DFT-PBEsol gives Ga2 La1 Zn1 (space group P4/mmm, no. 123) a Debye temperature from elastic constants of 289.5 K. r2SCAN+D3(BJ) gives Ga1 O2 P1 S1 (space group P4mm, no. 99) a heat of formation of -0.9 eV/atom. DFT-HSE06 gives Fe1 Pb2 (space group Fmmm, no. 69) a heat of formation of 0.2 eV/atom. DFT-r2SCAN gives Ag3 Au1 (space group I4/mmm, no. 139) (-3% (001) biaxial strain) an a-axis lattice constant of 3.986 Å, a lattice parameter c of 8.575 Å, a crystallographic density Dx of 12.69 g/cm^3, a mean nearest-neighbour (NN) spacing of 2.818 Å, a distance from silver to the closest atom in its first coordination shell of 2.818 Å and a largest Ag–ligand distance in the first coordination shell of 2.927 Å. SevenNet-l3i5 (machine-learned potential) gives Cs1 F6 Ge1 Li1 (space group P312, no. 149) (+1.5% (0001) biaxial strain) an E_strained − E_unstrained of 1.243 meV/atom and a ⟨σ∥⟩ (tension positive) of 0.737 GPa. rev-vdW-DF2 predicts that Al2 Ga2 S1 Se2 Te1 (space group Pm, no. 6) has a direction-averaged hole mass mh (harmonic mean) of 0.398 m_0. In the lab, SrS (NaCl structure, Fm-3m) shows a smallest direct gap of 4.83 eV (2 K, at X). DFT (LDA) predicts that strontium sulphide (space group R3m, no. 160) has a calculated minimum vertical band gap of 2.846 eV. SevenNet-l3i5 (machine-learned potential) gives Ba2 Cu1 F1 O2 (space group R-3m, no. 166) a mean atomic volume of 23 Å3/atom. DFT-r2SCAN predicts that Cu2 O2 Sr1 (space group I41/amd, no. 141) (uniaxial strain ε = -1% along [001]) (remark: without LO-TO splitting) has a highest-frequency Γ mode without LO–TO splitting of 617 1/cm. DFT-PBEsol predicts that K2 Mg1 Na2 P4 Zn3 (space group Fmm2, no. 42) (remark: doubtful) has a static dielectric constant ε0 of 16. DFT (LDA) gives Cd2Al2Se5 (space group P-3m1) (remark: without LO-TO splitting) a highest-frequency Γ mode without LO–TO splitting of 461 1/cm. DFT-r2SCAN predicts that La2 Pt1 Se1 (space group R-3m, no. 166) has a heat of formation of -1.7 eV/atom. DFT-r2SCAN predicts that GdYMn2Fe2Si4 (space group C222) (remark: doubtful) has a mean atomic volume of 16 Å3/atom. r2SCAN+SOC predicts that SrCaMgSe3 (space group C2/c) has a mean atomic volume of 26 Å3/atom. vdW-DF3-opt1 predicts that α-Zn2V2O7 (space group C2/c) has a calculated band-gap energy of 2.5 eV. vdW-DF-C09 gives Al2 Ru1 (space group Fm-3m, no. 225) a heat of formation of -0.3 eV/atom. rVV10 predicts that ordered Hf0.2Ti0.8Se2 (space group P-3m1, no. 164) has a heat of formation of -1.1 eV/atom. DFT-HSE06 gives Ag1 Te2 Y1 (space group P-3m1, no. 164) a softest optical mode frequency at q = 0 (negative if unstable) of 43.03 1/cm. HSE06+D3 predicts that Bi4As2Se3 (space group P-3m1) (-3% uniaxial strain along [1-100]) (remark: without LO-TO splitting) has a highest-frequency Γ mode without LO–TO splitting of 189 1/cm. DFT-r2SCAN gives NaCl-type mercuric sulfide a N(E) within ~0.2 eV of EF of 0.427 states/eV per atom and a mean Fermi velocity ⟨vF⟩ of 5.360 10⁵ m/s. DFT-HSE06 predicts that Pt3 V2 Zn1 (space group P4/mmm, no. 123) has a calculated band-gap energy of 0.0 eV. PET-MAD-S 1.6 (machine-learned potential) predicts that Al1 Ga1 In2 Sb4 (space group I-42m, no. 121) (remark: without LO-TO splitting) has a highest-frequency Γ mode without LO–TO splitting of 290 1/cm. rVV10 predicts that Ge1 Hg3 Se4 (space group C2, no. 5) has a mean atomic volume of 29 Å3/atom. DFT-r2SCAN predicts that Be1 Hg2 Te3 (space group Cmc21, no. 36) has a mean atomic volume of 30 Å3/atom. DFT-PBEsol gives Ge1 Nb1 Ti1 (space group Pmmn, no. 59) a softest optical mode frequency at q = 0 (negative if unstable) of 102.8 1/cm, a λep of 0.379 and an electron mean free path λ (300 K) of 5.982 nm. DFT-r2SCAN predicts that Au1 Ca3 Ru2 (space group P4/mmm, no. 123) (remark: doubtful) has a magnetic moment of 0.4 μB per atom. SOGGA gives RuPdSi (space group F-43m) a softest optical mode frequency at q = 0 (negative if unstable) of 226.5 1/cm. r2SCAN+D3(BJ) predicts that Sn3Pt2S8Se2 (space group P3m1) (-0.5% uniaxial strain along [11-20]) has a mean atomic volume of 22 Å3/atom. DFT-PBEsol gives Ge1 Mg2 Mn2 Si1 (space group Imma, no. 74) (remark: not the ground state) a heat of formation of -0.2 eV/atom. r2SCAN+rVV10+SOC gives C1 Si9 (space group R3m, no. 160) a mean atomic volume of 18 Å3/atom. DFT-PBEsol predicts that calcium nitride bromide (space group R-3m, no. 166) has a mean atomic volume of 20 Å3/atom. SevenNet-0 (machine-learned potential) gives N3 Ta1 V1 Zr1 (space group P-6, no. 174) a G_Hill of 58.05 GPa, a Young's modulus E in the Hill approximation of 161.2 GPa, a C11 of 276.0 GPa, a C12 of 185.3 GPa, a C13 of 198.0 GPa and a C33 of 550.9 GPa.